* Sc6Ag5Sn in Immm: MACE-MPA-0 (machine-learned potential) (remark: without LO-TO splitting) ω_max(Γ) 190 cm-1
* La3NPSb in P21/m: SevenNet-l3i5 (machine-learned potential) (remark: without LO-TO splitting) ω_max(Γ) 514 cm-1
* LaCuZnGa2 in I-4m2: PET-MAD-S 1.6 (machine-learned potential) (remark: without LO-TO splitting) ω_max(Γ) 190 cm-1
* TiCu4 in I4/m: EAM (force field) (remark: without LO-TO splitting) ω_max(Γ) 283 cm-1
* Sc3IrGa2Al3 in P-62m: PET-OMat-S (machine-learned potential) (remark: without LO-TO splitting) ω_max(Γ) 359 cm-1
* CuV2F12 in P-1: PET-OMat-S+D3(BJ) (machine-learned potential) (remark: without LO-TO splitting) ω_max(Γ) 769 cm-1
* Ir2PdNi in R-3m: MACE-MPA-0 (machine-learned potential) (remark: without LO-TO splitting) ω_max(Γ) 236 cm-1
* In3Al2PSb4 in Cm: MACE-MPA-0 (machine-learned potential) (remark: without LO-TO splitting) ω_max(Γ) 376 cm-1